Computed values

one-shot HSE06 on r²SCAN+rVV10 orbitals and geometries run on T-phase (P42/nmc) ZrO2 (110) film with 6 layers of metal ions and vacuum on both sides, reference cell for hkl: 3.6 × 3.6 × 5.2 Å, adsorbate loading per face: 1 HCl per 26 Å² (remark: not checked against measurements; the bare film is only metastable; it may have no barrier to the lower form; sensitive to the arrangement of H; only metastable) finished: ionisation potential shift relative to the clean slab (measured from the bulk valence band maximum, averaged over the two faces) = -0.25 eV
HSE06 on r²SCAN+rVV10 geometries run on a free-standing (100) film of 6 cation layers cut from antipolar orthorhombic (Pbca) Hf0.5Zr0.5O2, indexed on a 10.0 × 5.2 × 5.1 Å cell, Hf and Zr in alternate planes, with 3 H2O taken up on each face per 27 Å² cell (remark: not checked against measurements; the bare film is only metastable; some molecules are loosely bound and turn easily; sensitive to the arrangement of H) finished: ionisation potential shift relative to the clean slab (measured from the bulk valence band maximum, averaged over the two faces) = -1.27 eV
HSE06 on r²SCAN+rVV10 geometries run on freestanding (100)-oriented HfO2 thin film 4 cation layers thick, cut from the ferroelectric orthorhombic Pca2_1 phase, polar c axis, coverage of 2 H2O per 25 Å² on each face (remark: not checked against measurements; sensitive to the arrangement of H) finished: ionisation potential shift relative to the clean slab (measured from the bulk valence band maximum, averaged over the two faces) = -1.72 eV